Calculated properties

[optB88-vdW//r²SCAN+rVV10] pristine W(110), reaction MoO2(acac)2 → MoO(acac)2* + O* (MoO2(acac)2 = bis(acetylacetonato)dioxomolybdenum) at a full inhibitor layer of butanethiol (bound by BuSH → C4H9S* + ½ H2; 6.1 per nm²), less one molecule per cell,, in-plane cell area 1.48 nm² (remark: not checked against measurements; the inhibitors move aside, over an unknown barrier; the reference layer relaxed to a lower form; the top may be a constrained point on the way into the layer): ΔE_TS (vs. separated reactants) = 2.28 eV, change in transition-state energy due to the inhibitor (inhibited − uninhibited, most favorable site on each) = 7.74 eV